Simulation summary

TiMoC2 (R-3m), Nb substituting for Mo, 1 in 7
functional: rMS-RPBEl
density of states within about 0.4 eV of the Fermi level: 0.329 states/eV per atom